| formula | space group | case | method | result |
|---|---|---|---|---|
| Ag₂F₅Sc | #71 | external pressure of 6 GPa | HSE12s | theoretical minimum direct energy gap 3.896 eV |
| Cd₄Se₂Te₃Zn | #160 | - | GGA-PBEsol | G_VRH 14.91 GPa; Young's modulus E in the Hill approximation 40.32 GPa; C11 66.57 GPa; C12 34.40 GPa; C13 32.14 GPa; C33 78.37 GPa |